Calculated properties

Calculations on a (110) slab of BeZnTe2 (I-42d, tetragonal) (4.1 Å thick layer) with HSE06 yield a calculated band gap of 3.48 eV.

Calculations on MnFeGe (Pmmn, orthorhombic) with PBEsol+SOC yield a calculated band gap of 0.00 eV.

With HSE06, we obtain for a (001) slab of CrB-type YSi (Cmcm, orthorhombic) (22.8 Å thick layer) a calculated band gap of 0.00 eV. Measurements on bulk YSi (Cmcm) find a band gap of 0 eV (metallic, no gap).

With HSEsol, we obtain for a (100) slab of CoAgCu (C2/m, monoclinic) (11.9 Å thick layer) a calculated band gap of 0.00 eV.

Calculations on YSc2Pd3 (P4/mmm, tetragonal) with optB88-vdW yield a calculated band gap of 0.00 eV.

With r²SCAN, we obtain for ReIr4 (I4/m) a calculated band gap of 0.00 eV.

With HSE06, we obtain for RhNiSi4 (R-3m, rhombohedral) a calculated band gap of 0.00 eV.

With r²SCAN, we obtain for a (010) slab of KNaC2 (Pnma, orthorhombic) (5.4 Å thick layer) a calculated band gap of 3.71 eV.

Calculations on a (101) slab of TiAu2 (I4/mmm, tetragonal) (15.8 Å thick layer) with HSE06 yield a calculated band gap of 0.00 eV.

Calculations on a (11-20) slab of PbAl2ZrO6 (P-3m1, trigonal) (5.2 Å thick layer) with r²SCAN yield a calculated band gap of 2.00 eV.

Calculations on a (110) slab of L10 CoNi (5.1 Å thick layer) with r²SCAN+SOC yield a calculated band gap of 0.00 eV.

Calculations on CsBrF (I4/mmm, tetragonal) with HSE06 yield a calculated band gap of 4.00 eV.

Calculations on Cs2AuAs (Cmcm, orthorhombic) with HSE06 yield a calculated band gap of 1.51 eV.

Calculations on a (010) slab of InAl2P2As (Cm, monoclinic) (6.0 Å thick layer) with HSE06 yield a calculated band gap of 1.19 eV.

Calculations on a (110) slab of AgCuIn2Bi2 (F222, orthorhombic) (7.2 Å thick layer) with HSE06 yield a calculated band gap of 0.00 eV.

With r²SCAN, we obtain for a (11-20) slab of In3AlSb4 (P3m1, trigonal) (4.5 Å thick layer) a calculated band gap of 1.67 eV.

Calculations on a (101) film of Mg2Pt4Pd2B (~9 Å slab cut parallel to {111} of the cubic parent structure, with Hg occupying the outermost Mg sites) with PBEsol+DMFT yield a calculated band gap of 0.00 eV.

With PBEsol, we obtain for Ba6O5F (C2/m, monoclinic) a calculated band gap of 0.00 eV.

With HSE06, we obtain for WTi2VO8 (Cmmm, orthorhombic) (remark: not the ground state) a calculated band gap of 0.00 eV.

With HSE06, we obtain for a (100) slab of Hg5S2Se2Te (I-4m2, tetragonal) (4.3 Å thick layer) a calculated band gap of 1.59 eV.

Calculations on a (10-10) slab of Pb2Sn2SeTe3 (R-3m, rhombohedral) (3.8 Å thick layer) with HSE12 yield a calculated band gap of 0.19 eV.

With PBEsol, we obtain for the (100) surface of LaPtAuSi2 (P4/nmm) (6.5 Å film) a calculated band gap of 0.00 eV.

Calculations on Sr3LaRuZnO8 (Amm2, orthorhombic) with HSE06 yield a calculated band gap of 2.50 eV.

Calculations on a (100) slab of LaRuIrP2 (P4/nmm, tetragonal) (8.4 Å thick layer) with r²SCAN yield a calculated band gap of 0.00 eV.

Calculations on Li2TiF6 (P-31m, trigonal) with HSE06 yield a calculated band gap of 6.91 eV.

With MVS, we obtain for SrAu2SnSe2S2 (C2) a calculated band gap of 1.12 eV.

With r²SCAN+rVV10, we obtain for a sheet of SnGeSb4Te8 (C2/m, monoclinic) (1 ML) a calculated band gap of 0.61 eV.

With HSE06, we obtain for a (010) slab of KTlCdSnTe4 (I222, orthorhombic) (8.4 Å thick layer) a calculated band gap of 2.18 eV.

Calculations on the (110) surface of RuWO5 (Pmma) (6.7 Å film) with r²SCAN yield a calculated band gap of 0.00 eV.

With PBEsol, we obtain for a (110) slab of Ca3IrSn3 (C2/m, monoclinic) (8.4 Å thick layer) a calculated band gap of 0.00 eV.

With HSE06, we obtain for a (010) slab of Ca2Pd2Bi (C2/c, monoclinic) (11.3 Å thick layer) a calculated band gap of 0.00 eV.

Calculations on Sc5PdNi4 (P4/mmm, tetragonal) with PBEsol yield a calculated band gap of 0.00 eV.